Calculated properties

Crystal; Space group; Functional; Result
CaK₂SiTe₄; I4̄2m; r2SCAN+rVV10; "density 4.03 g/cm³; energy above competing phases 33 meV/atom; cohesive energy 3.40 eV/atom"
RaRu₂Sb₂; I4/mmm; r2SCAN+rVV10; volume 25.3 Å³ per atom
HoAgPF; P4/nmm; r2SCAN; volume 16.2 Å³ per atom
FeRh2Zn; Fm-3m; r2SCAN; "largest atomic moment 3.38 μB; magnetisation 0.97 T; size of the spin polarisation at Fermi level 18 %; lead of parallel spins over the best other order 67.8 meV per magnetic atom"
CdZrF6; R-3; r2SCAN+rVV10; formation energy -3.45 eV per atom
Sr3RuRh5P6; C2; r2SCAN; formation energy -1.07 eV per atom
Pd₂Se₃Te₄; P3m1; r2SCAN+rVV10; "width of the hyperbolic range of photon energy 0.00 eV; chroma C* 1; lightness L* 87; redness a* 1; yellowness b* 0.00; least plasma energy over polarisations 2.87 eV"
BrCsN₃Rb; P4/nmm; HSE06; theoretical band gap 5.41 eV